DFT results

formula, symmetry, method, remark, net magnetic moment μ [μB/atom]
Ta4RuC3, R-3m, r²SCAN, -, 0.00
BaSn4, I-4m2, r²SCAN, -, 0.00
Lu3CuSiS7, R3, r²SCANh, -, 0.00
ThSiTe, I4/mmm, r²SCAN+rVV10, -, 0.00
CaZn2Bi2, P-3m1, r²SCAN+rVV10, -, 0.00
TeO2, P21/c, r²SCAN+rVV10, -, 0.00
CsLuO2, P4/nmm, r²SCANh, -, 0.00
PrMgZn2, Fm-3m, GGA-PBE, 4f moments left out, 0.00
Ta3CoB6, Pmmn, GGA-PBE, -, 0.00
ThNi5, P6/mmm, r²SCAN, -, 0.23
TaNbCo4In2, R-3m, r²SCAN, -, 0.50
Ca3ZnN4, P4/nmm, r²SCAN, -, 0.00